compound, symmetry, theory, remark, total magnetic moment per atom [μ_B/atom]
NiV2S4, "P-3m1, no. 164", r2SCAN+U+rVV10, -, 0.00
HoTiO3Cl, "C2/m, no. 12", r²SCAN, 4f moments left out, 0.00
Sr6Ru3O14, "P3, no. 143", r2SCAN+rVV10, -, 0.00
La3Mn2Sb3O14, "R-3m, no. 166", HSE06, the magnetic order is undecided, 0.00